DFT results

At the HSE06 on r2SCAN+rVV10 geometries level, polar orthorhombic (Pca21) Hf<sub>0.5</sub>Zr<sub>0.5</sub>O<sub>2</sub> with Ce on 6.25% of the cation sites ((001) film, 0% biaxial strain, one Hf<sub>15</sub>Zr<sub>15</sub>Ce<sub>2</sub>O<sub>64</sub> SQS) (remark: not checked against measurements) shows a calculated energy gap (counting any defect levels) of 3.99 eV. At the PBEsol level, B-doped wurtzite Al<sub>0.75</sub>Sc<sub>0.25</sub>N with B on 8.33% of cation sites ((0001) film, +1% biaxial strain, one Al<sub>32</sub>Sc<sub>12</sub>B<sub>4</sub>N<sub>48</sub> SQS) (remark: the same calculation in HSE06 missed its lab check) shows a calculated energy gap (counting any defect levels) of 2.07 eV. According to HSE06 on r2SCAN+rVV10 geometries, rock salt GaN with compensating vacancies on 4.17% of the cation sites and compensating vacancies on 4.17% of the N sites (supercell of Ga<sub>46</sub>N<sub>46</sub>, σ<sub>ij</sub> = 0 for all components) (remark: this method missed its lab check) has a calculated energy gap (counting any defect levels) of 2.37 eV. At the LDA level, Sm-substituted Pbca ZrO<sub>2</sub> (antipolar orthorhombic), Sm/(all cations) = 18.8%, compensating O vacancy site fraction = 4.69% (0 GPa, Zr<sub>26</sub>Sm<sub>6</sub>O<sub>61</sub> quasirandom supercell, single configuration) (remark: not checked against measurements; a more distorted form of the stress-free antipolar phase is lower; 4f levels left out) shows a calculated energy gap (counting any defect levels) of 3.48 eV. At the DD-PBE0 on r2SCAN+rVV10 geometries level, layered perovskite Sr<sub>3</sub>Ti<sub>2</sub>O<sub>7</sub> (Ruddlesden-Popper type) with Pb occupying 4 of the Sr sites in every 2 formula units (lowest-energy configuration in the search, zero-stress geometry, symmetry C2/m) (remark: not checked against measurements; functionals give different space groups) shows a calculated energy gap of 3.49 eV. At the DD-PBE0 on r2SCAN+rVV10 geometries level, Nb-substituted SrTiO<sub>3</sub> perovskite (2 Nb replacing Ti, 1 Sr vacancy, 8-f.u. cell) (energetically preferred among sampled configurations, mechanically free, P2 structure) (remark: not checked against measurements) shows a calculated energy gap of 3.36 eV. According to HSE06 on r2SCAN+rVV10 geometries, tetragonal (P42/nmc) Hf0.5Zr0.5O2 with Ba on 6.25% of the cation sites and compensating vacancies on 3.12% of the O sites (clamped to the polar phase's (111) plane at -2% biaxial strain, in its own lowest orientation, one quasi-random Hf15Zr15Ba2O62 cell) (remark: not checked against measurements; the tetragonal cell is distorted, and is tetragonal only on average) has a calculated energy gap (counting any defect levels) of 5.39 eV. At the r2SCAN level, AlN in the flat-layer P6_3/mmc-type hexagonal structure (planarity imposed), 8.33% of cation sites occupied by B (film constrained in plane to the (0001) net of the wurtzite phase, equibiaxial strain -1%, alloy modeled by one Al<sub>44</sub>B<sub>4</sub>N<sub>48</sub> SQS) (remark: the same calculation in HSE06 missed its lab check) shows a calculated energy gap (counting any defect levels) of 4.33 eV. At the r2SCAN+rVV10 level, the tetragonal polymorph of Hf<sub>0.5</sub>Zr<sub>0.5</sub>O<sub>2</sub> (P42/nmc) with titanium replacing 6.25% of the host cations (0% biaxial strain relative to the polar phase's (001) plane, lowest-energy orientation for this phase, one Hf<sub>15</sub>Zr<sub>15</sub>Ti<sub>2</sub>O<sub>64</sub> SQS cell) (remark: not checked against measurements) shows a calculated energy gap (counting any defect levels) of 3.88 eV. According to LDA, a (001) superlattice of anatase TiO2 and ZrO2 (2 and 2 cation planes in turn, stress-free, space group P21/m) (remark: not checked against measurements) has a calculated energy gap of 2.55 eV. According to HSE06 on r2SCAN+rVV10 geometries, a 5-layer stack of MoS2 in AbA CaC AbA BaB AcA stacking (site order: bottom to top, uppercase = anion) (remark: not checked against measurements) has a calculated energy gap of 1.50 eV. At the HSE06 on r2SCAN+rVV10 geometries level, wurtzite AlN with Ca on 16.7% of the cation sites and Si on 16.7% of the cation sites ((0001) film at +3% biaxial strain, one quasi-random Al32Ca8Si8N48 cell) (remark: this method missed its lab check) shows a calculated energy gap (counting any defect levels) of 3.41 eV. At the r2SCAN+rVV10 level, Y-doped wurtzite AlN with Y on 33.3% of cation sites ((0001) film, -3% biaxial strain, one Al<sub>32</sub>Y<sub>16</sub>N<sub>48</sub> SQS) (remark: the same calculation in HSE06 missed its lab check) shows a calculated energy gap (counting any defect levels) of 3.25 eV. According to HSE06, P21/c HfO<sub>2</sub> with 6.25% of the cations replaced by Co, charge-balanced by O vacancies at 3.12% site concentration (0 GPa, Hf<sub>30</sub>Co<sub>2</sub>O<sub>62</sub> quasirandom supercell, single configuration) (remark: not checked against measurements) has a calculated energy gap (counting any defect levels) of 4.57 eV. At the PBEsol level, tetragonal (P42/nmc) Hf0.5Zr0.5O2 with Y on 6.25% of the cation sites and Ta on 6.25% of the cation sites (stress-free, one quasi-random Hf14Zr14Y2Ta2O64 cell) (remark: not checked against measurements) shows a calculated energy gap (counting any defect levels) of 3.85 eV. At the HSE06 level, P21/c monoclinic Hf<sub>0.5</sub>Zr<sub>0.5</sub>O<sub>2</sub> with 12.5% Al and 6.25% Ge cation-site substitution and 3.12% compensating O-site vacancies (0 GPa, Hf<sub>13</sub>Zr<sub>13</sub>Al<sub>4</sub>Ge<sub>2</sub>O<sub>62</sub> quasirandom supercell, single configuration) (remark: not checked against measurements) shows a calculated energy gap (counting any defect levels) of 5.20 eV. According to LDA, few-layer WSe<sub>2</sub> (4 layers) with AbA CaC AcA CaC stacking order (site order: bottom to top, uppercase = anion) (remark: not checked against measurements) has a calculated energy gap of 0.99 eV. At the HSE06 on r2SCAN+rVV10 geometries level, Ruddlesden-Popper Sr5Ti4O13 ((001) film at -1% biaxial strain, space group Ccce) (remark: not checked against measurements) shows a calculated energy gap of 3.46 eV. At the r2SCAN level, Al<sub>0.67</sub>Sc<sub>0.33</sub>N in the flat-layer P6_3/mmc-type hexagonal structure (planarity imposed), 12.5% of cation sites occupied by Y (0 GPa, Al<sub>26</sub>Sc<sub>16</sub>Y<sub>6</sub>N<sub>48</sub> quasirandom supercell, single configuration) (remark: the same calculation in HSE06 missed its lab check) shows a calculated energy gap (counting any defect levels) of 1.52 eV. At the r2SCAN+rVV10 level, wurtzite-type AlN with zinc substituted on 8.33% and hafnium on 8.33% of the cation sites ((0001) film, -2% biaxial strain, one Al<sub>40</sub>Zn<sub>4</sub>Hf<sub>4</sub>N<sub>48</sub> SQS) (remark: the same calculation in HSE06 missed its lab check) shows a calculated energy gap (counting any defect levels) of 2.94 eV. At the HSE06 level, polar orthorhombic (Pca21) Hf0.5Zr0.5O2 with Cr on 12.5% of the cation sites and compensating vacancies on 3.12% of the O sites (stress-free, one quasi-random Hf14Zr14Cr4O62 cell) (remark: not checked against measurements) shows a calculated energy gap (counting any defect levels) of 3.98 eV. At the r2SCAN level, layered hexagonal (held flat) AlN with Li on 4.17% of the cation sites and V on 4.17% of the cation sites (stress-free, one quasi-random Al44Li2V2N48 cell) (remark: the same calculation in HSE06 missed its lab check) shows a calculated energy gap (counting any defect levels) of 0.57 eV. According to LDA, antipolar orthorhombic Pbca HfO<sub>2</sub> (in-plane cell vectors of the polar phase's (101) plane scaled by +2% biaxial strain, own orientation of lowest energy) (remark: not checked against measurements) has a calculated energy gap of 4.15 eV. At the PBEsol level, La,Ge-codoped polar orthorhombic (Pca2_1) ZrO<sub>2</sub> with La on 12.5% and Ge on 6.25% of the cation sites and compensating vacancies on 3.12% of the O sites (0 GPa, Zr<sub>26</sub>La<sub>4</sub>Ge<sub>2</sub>O<sub>62</sub> quasirandom supercell, single configuration) (remark: not checked against measurements; the polar phase is strongly distorted; a more distorted form of the stress-free polar phase is lower) shows a calculated energy gap (counting any defect levels) of 3.22 eV.